First-principles data

Q: What does DFT (r2SCAN) give for ZnMnCrO₄ [P4₃, tetragonal]?
A: The lead of parallel spins over the best other order is -30 meV per magnetic atom.

Task: estimate the DFT (r2SCAN) result for Lu₂TiO₅ [C2/c, monoclinic].
Answer: shear modulus 66 GPa and Young's modulus 174 GPa